| compound | symmetry | theory | lightness (L*) | colour parameter a* | b* value | C* |
|---|---|---|---|---|---|---|
| Zr₄BN₂ | #63 | DFT (r2SCAN) | 74 | 3 | 2 | 4 |
| Ba3CaMg4 | P4/mmm | DFT (r2SCAN) | 79 | -2 | 0.00 | 2 |
| CaCu₂In | #51 | DFT (r2SCAN) | 84 | 0.00 | 8 | 8 |
| Fe₇SnN₂ | #123 | DFT (r2SCAN) | 80 | -3 | 3 | 4 |